Mo(C6H6)* dissociation into Mo* and C6H6* on O-precovered Mo(321) (16.2 O/nm²) (slab area 1.11 × 10⁻¹⁴ cm² per cell) was studied in rev-vdW-DF2 (remark: this method missed its lab check on clean surfaces' barriers; an adsorbed state may be short-lived; the surface itself rearranges; the layer rearranges into a higher form than its reference, and a lower one may exist; a lower path may have been missed; only an estimate, as no saddle converged; the top lies below the separated reactants or products), where its barrier height from the adsorbed reactant to the transition state equals 1.80 eV.
OC(O)CC(O)O* dissociation to OC(O)CCO* + O* at the (100) surface of iridium was studied in r²SCAN+rVV10//rev-vdW-DF2 (remark: the same calculation in rev-vdW-DF2 missed its lab check; the saddle has no imaginary mode on a rigid slab), where its barrier height from the adsorbed reactant to the transition state equals 0.79 eV.
Within rev-vdW-DF2, the elementary step AlH(CH3)2* → Al(CH3)2* + H* on the Al termination of Al3Ta(110) at 17.9 nm⁻² Ta precoverage (slab area 1.4 × 10⁻¹⁴ cm² per cell) (remark: this method missed its lab check on clean surfaces' barriers; it may split as it lands) is found to have a barrier height from the adsorbed reactant to the transition state of 0.23 eV.
Within rev-vdW-DF2, the decomposition step of surface-bound cyclic CH2CH2CH2CH2CH to cyclic CH2CH2CH2CHCH plus adsorbed H on Rh(100) (remark: this method missed its lab check) is found to have a barrier height from the adsorbed reactant to the transition state of 0.19 eV.
the reaction Co(CH3NC(CH3)NCH2)(Me-amd)* → Co(Me-amd)* + CH3NC(CH3)NCH2* on Co/Si-terminated CoSi2(110) (Me-amd: N,N'-dimethylacetamidinate) was studied in rev-vdW-DF2 (remark: this method missed its lab check), where its barrier height from the adsorbed reactant to the transition state equals 0.52 eV.
the reaction Cu(Me-amd)* → Cu* + Me-amd* on Al-terminated θ-CuAl2(001) precovered with 2.7 CH3CH(CH2)CH3 per nm² (1.46 nm² cell, Me-amd: N,N'-dimethylacetamidinate) was studied in optB88-vdW//rev-vdW-DF2 (remark: the same calculation in rev-vdW-DF2 missed its lab check on clean surfaces' barriers; the surface itself rearranges; the saddle has no imaginary mode on a rigid slab; the search may have missed a lower arrangement of the layer), where its barrier height from the adsorbed reactant to the transition state equals 0.08 eV.
Within optB88-vdW//rev-vdW-DF2, the surface reaction CH2NH2_ads → CHNH2_ads + H_ads on Ti5Si3(0001), Si/Ti termination (remark: the same calculation in rev-vdW-DF2 missed its lab check; the program warned about an electronic state; the barrier may be too low, as DFT didn't follow the whole path) is found to have a barrier height from the adsorbed reactant to the transition state of 0.99 eV.
Within rev-vdW-DF2, Al–Cl bond cleavage (Al(N(CH3)2)2Cl* → Al(N(CH3)2)2* + Cl*) on the Al/Ru termination of RuAl(110) (remark: this method missed its lab check; the top lies below the separated reactants or products) is found to have a barrier height from the adsorbed reactant to the transition state of 0.39 eV and a transition-state level on the energy profile, with the gas-phase reactant as zero of -2.59 eV.
the reaction Sc(Me-amd)Cp2* → ScCp2* + Me-amd* on Sc/Si-terminated ScSi(010) (axes c < a < b) (Me-amd: N,N'-dimethylacetamidinate) was studied in RPBE//rev-vdW-DF2 (remark: an adsorbate's ring lies on the surface, and has nearly left its metal), where its barrier height from the adsorbed reactant to the transition state equals 0.54 eV.
the reaction Si2H6* → SiH3SiH2* + H* on Ru/Si-terminated CsCl-type RuSi(110) precovered with 3.1 PF3 per nm² (0.97 nm² cell) was studied in optB88-vdW//rev-vdW-DF2 (remark: the same calculation in rev-vdW-DF2 missed its lab check on clean surfaces' barriers; an adsorbate has partly split; it may split as it lands), where its barrier height from the adsorbed reactant to the transition state equals 0.81 eV.
H atom transfer from adsorbed CH2NH to the Al-terminated Ni2Al3(10-11) surface, leaving CH2N* was studied in RPBE//rev-vdW-DF2 (remark: the surface itself rearranges), where its barrier height from the adsorbed reactant to the transition state equals 1.70 eV and its transition-state level on the energy profile, with the gas-phase reactant as zero equals -0.33 eV.
the surface reaction SiI3OCH(CH3)2_ads → SiI2OCH(CH3)2_ads + I_ads on C54-type TiSi2(131) terminated by both Si and Ti atoms (axis convention a < b < c) was studied in r²SCAN+rVV10//rev-vdW-DF2 (remark: the same calculation in rev-vdW-DF2 missed its lab check; an adsorbate has partly split; it probably has a faster way to split; the top lies below the separated reactants or products), where its barrier height from the adsorbed reactant to the transition state equals -0.01 eV.
F atom transfer from adsorbed PF2 to the Al-terminated NiAl(100) surface, leaving PF* was studied in r²SCAN+rVV10//rev-vdW-DF2 (remark: the same calculation in rev-vdW-DF2 missed its lab check; an adsorbate has partly split; further bonds break past the saddle), where its barrier height from the adsorbed reactant to the transition state equals 0.05 eV.
Within optB88-vdW//rev-vdW-DF2, CH2CHCHC* → CHCHCHC* + H* on Al/Cu-terminated η2-CuAl(001) (axes b < c < a) (remark: the same calculation in rev-vdW-DF2 missed its lab check) is found to have a barrier height from the adsorbed reactant to the transition state of 0.97 eV.
Within rev-vdW-DF2, N–O bond cleavage in NO* on Al-terminated D0₂₃-ZrAl3(110) (remark: this method missed its lab check) is found to have a barrier height from the adsorbed reactant to the transition state of 0.15 eV.
Within optB88-vdW//rev-vdW-DF2, Ni(CH2CHCH2)2* → Ni(CH2CHCH2)(CH2CHCH)* + H* on Ni-precovered Ni/Si-terminated NiSi(111) (7.8 Ni/nm²) (slab area 1.16 × 10⁻¹⁴ cm² per cell) (remark: the same calculation in rev-vdW-DF2 missed its lab check on clean surfaces' barriers; an adsorbed state may be short-lived; the barrier may be far too high, as the path may not begin at the reactant's lowest pose; a lower path, on which other bonds change too, may exist) is found to have a barrier height from the adsorbed reactant to the transition state of 1.19 eV.
I atom transfer from adsorbed SiFI2 to the Si-terminated Mo5Si3(110) surface, leaving SiFI* was studied in rev-vdW-DF2 (remark: this method missed its lab check; further bonds break past the saddle), where its barrier height from the adsorbed reactant to the transition state equals 0.07 eV.
the reaction Ru(EtCp)(dmpd)* → Ru(cyclo[C(CH2CH3)CCHCHCH])(dmpd)* + H* on Ru(10-15) precovered with 11.8 H per nm² (1.69 nm² cell, dmpd: 2,4-dimethylpentadienyl) was studied in rev-vdW-DF2 (remark: this method missed its lab check on clean surfaces' barriers; the barrier may be far too high, as the path may not begin at the reactant's lowest pose), where its barrier height from the adsorbed reactant to the transition state equals 1.04 eV and its transition-state level on the energy profile, with the gas-phase reactant as zero equals -1.76 eV.
Within r²SCAN+rVV10//rev-vdW-DF2, the reaction NbI5* → NbI4* + I* on Si-terminated NbSi2(10-12) precovered with 3.3 N(CH3)2 per nm² (1.53 nm² cell) (remark: the same calculation in rev-vdW-DF2 missed its lab check on clean surfaces' barriers; the barrier may be too high, as the path starts above the reactants' lowest state; the saddle has no imaginary mode on a rigid slab; the surface itself rearranges; the layer rearranges into a higher form than its reference, and a lower one may exist; the search may have missed a lower arrangement of the layer) is found to have a barrier height from the adsorbed reactant to the transition state of 0.85 eV, a transition-state level on the energy profile, with the gas-phase reactant as zero of -2.04 eV and a ΔΔE_TS (covered − clean, each vs. gas phase) of 1.53 eV.
SiH2F* dissociation to SiHF* + H* at the (111) surface of platinum was studied in RPBE//rev-vdW-DF2 (remark: the saddle is mainly another motion than the bond's breaking), where its barrier height from the adsorbed reactant to the transition state equals 0.04 eV.
the reaction SiH2I2* → SiH2I* + I* on Si-terminated tetragonal MoSi2(112) precovered with 3.6 (Cp) per nm² (slab area 1.65 × 10⁻¹⁴ cm² per cell) was studied in rev-vdW-DF2 (remark: this method missed its lab check on clean surfaces' barriers; the layer rearranges into a higher form than its reference, and a lower one may exist; the search may have missed a lower arrangement of the layer), where its barrier height from the adsorbed reactant to the transition state equals 1.07 eV, its transition-state energy relative to the separately adsorbed products equals 1.02 eV and its transition-state level on the energy profile, with the gas-phase reactant as zero equals 0.66 eV.
the reaction CHOH* → COH* + H* on Si-terminated HfSi(210) (axes b < c < a) was studied in rev-vdW-DF2 (remark: this method missed its lab check), where its barrier height from the adsorbed reactant to the transition state equals 1.13 eV.
the elementary step RhCl3* → RhCl2* + Cl* on RhAl(110) (Al/Rh termination, H precoverage 11.9 nm⁻²) (slab area 1.01 × 10⁻¹⁴ cm² per cell) was studied in r²SCAN+rVV10//rev-vdW-DF2 (remark: the same calculation in rev-vdW-DF2 missed its lab check on clean surfaces' barriers; it may split as it lands), where its barrier height from the adsorbed reactant to the transition state equals 0.51 eV.
the reaction SiH2Cl2* → SiHCl2* + H* on Si-terminated IrSi(011) (axes b < a < c) precovered with 4.4 PF3 per nm² (slab area 1.57 × 10⁻¹⁴ cm² per cell) was studied in r²SCAN+rVV10//rev-vdW-DF2 (remark: the same calculation in rev-vdW-DF2 missed its lab check on clean surfaces' barriers), where its barrier height from the adsorbed reactant to the transition state equals 0.39 eV, its transition-state energy relative to the separately adsorbed products equals 1.01 eV, its transition-state level on the energy profile, with the gas-phase reactant as zero equals 0.02 eV and its ΔΔE_TS (covered − clean, each vs. gas phase) equals 0.53 eV.
Within optB88-vdW//rev-vdW-DF2, the reaction Co(acac)3* → Co(acac)2* + acac* on Co/Si-terminated CoSi(100) precovered with 2.6 CH3 per nm² (1.56 nm² cell, acac: acetylacetonate) (remark: the same calculation in rev-vdW-DF2 missed its lab check on clean surfaces' barriers; the surface itself rearranges; DFT didn't follow the whole path; an earlier saddle may be higher) is found to have a barrier height from the adsorbed reactant to the transition state of 1.16 eV.
Within rev-vdW-DF2, the reaction Hf(MeCp)* → Hf* + (MeCp)* on Hf/N-terminated HfN(100) (remark: this method missed its lab check; DFT didn't follow the whole path) is found to have a barrier height from the adsorbed reactant to the transition state of 1.26 eV.
the reaction SiH3CH3* → CH3* + SiH3* on Si-terminated PtSi(011) (axes b < a < c) precovered with 4.4 PF3 per nm² (slab area 1.58 × 10⁻¹⁴ cm² per cell) was studied in RPBE//rev-vdW-DF2 (remark: the layer rearranges into a lower form than its reference; counts from the reactant's rearranged layer; the search may have missed a lower arrangement of the layer; the reactant is unbound in this method, so this means little), where its barrier height from the adsorbed reactant to the transition state equals 1.84 eV.
the reaction C6H6* → cyclo[CCHCHCHCHCH]* + H* on Si-terminated tetragonal WSi2(112) precovered with 14.5 Si per nm² (slab area 1.24 × 10⁻¹⁴ cm² per cell) was studied in optB88-vdW//rev-vdW-DF2 (remark: the same calculation in rev-vdW-DF2 missed its lab check on clean surfaces' barriers; the layer rearranges into a lower form than its reference; an adsorbed state may be short-lived; the search may have missed a lower arrangement of the layer), where its barrier height from the adsorbed reactant to the transition state equals 1.10 eV.
Within RPBE//rev-vdW-DF2, the reaction CHCC* → CH* + C2* on N-terminated ε-TaN(10-11) is found to have a barrier height from the adsorbed reactant to the transition state of 1.30 eV.
PCH3* dissociation to CH3* + P* at the (111) surface of copper was studied in rev-vdW-DF2 (remark: this method missed its lab check), where its barrier height from the adsorbed reactant to the transition state equals 1.27 eV.